At the DFT (LDA) level, CaLiH$_3$ in Pm-3m shows a signed birefringence (n$_ε$ − n$_ω$) of 0.000.